GaZrTe$_{3}$ (R$\bar{3}$, No. 148); r2SCAN+rVV10; volume 30.9 Å³ per atom
Zr$_{4}$Ni$_{4}$Sn$_{3}$Sb (P$\bar{4}$3m, No. 215); r2SCAN meta-GGA; volume 19.0 Å³ per atom
Ba$_{2}$SrBi$_{6}$Ta$_{6}$O$_{27}$ (Immm, No. 71); r2SCAN meta-GGA; volume 13.6 Å³ per atom
Sr$_{5}$Ru$_{3}$H$_{16}$ (R3m, No. 160); r2SCAN meta-GGA; volume 12.0 Å³ per atom
CsMgHfF$_{7}$ (Cmcm, No. 63); r2SCAN+rVV10; volume 14.8 Å³ per atom
SrLaPTe (Pmmn); HSE06+D3; volume 30.5 Å³ per atom
Ga$_{2}$AlTe$_{3}$ (C2/m, No. 12); r2SCAN+rVV10; volume 31.0 Å³ per atom
La$_{6}$(NH$_{2}$)$_{2}$As$_{5}$ (C2/m, No. 12); r2SCAN+D4; volume 22.4 Å³ per atom